First-principles data

zirconium copper silicide Zr$_{3}$Cu$_{4}$Si$_{4}$ [Immm, No. 71]
functional: r2SCAN
worst-axis ρ$_{0λ}$: 23.2 ×10⁻¹⁶ Ω m²

intermetallic BaScPd$_{2}$Ga$_{2}$ [P-3m1, No. 164]
functional: r2SCAN
worst-axis ρ$_{0λ}$: 30.6 ×10⁻¹⁶ Ω m²

Mg4PtCu [I422]
functional: r2SCAN
worst-axis ρ$_{0λ}$: 17.0 ×10⁻¹⁶ Ω m²

intermetallic Ba$_{2}$Pd$_{7}$ [R-3m, No. 166]
functional: r2SCAN
worst-axis ρ$_{0λ}$: 31.7 ×10⁻¹⁶ Ω m²

rhodium tin phosphide Rh$_{4}$Sn$_{3}$P [Pm, No. 6]
functional: r2SCAN
worst-axis ρ$_{0λ}$: 42.6 ×10⁻¹⁶ Ω m²

intermetallic LaPtGa [P-6m2, No. 187]
functional: r2SCAN
worst-axis ρ$_{0λ}$: 14.4 ×10⁻¹⁶ Ω m²

intermetallic TiVGa [P4/nmm, No. 129]
functional: r2SCAN
worst-axis ρ$_{0λ}$: 41.6 ×10⁻¹⁶ Ω m²

niobium nickel phosphide NbNiP$_{2}$ [Pnma, No. 62]
functional: r2SCAN
worst-axis ρ$_{0λ}$: 31.4 ×10⁻¹⁶ Ω m²

Pd2Ag [I4/mmm]
functional: r2SCAN
worst-axis ρ$_{0λ}$: 13.6 ×10⁻¹⁶ Ω m²

intermetallic Ir$_{2}$Zn$_{6}$Ga [C2/m, No. 12]
functional: r2SCAN
worst-axis ρ$_{0λ}$: 15.3 ×10⁻¹⁶ Ω m²

La3In3AlGe2 [P-62m]
functional: r2SCAN
worst-axis ρ$_{0λ}$: 50.3 ×10⁻¹⁶ Ω m²

intermetallic HfTiZn [I4mm, No. 107]
functional: r2SCAN
worst-axis ρ$_{0λ}$: 18.9 ×10⁻¹⁶ Ω m²